First-principles data

A (110) slab of BiLaNi (F-43m) (11.7 Å thick layer) was studied in HSEsol, where its ionization energy equals 3.57 eV.